crystal  space group  functional  density of electronic states g(E) within roughly 0.4 eV on either side of the Fermi level [states/eV per atom]
InCuO  P-42m, #111  AM05  0.416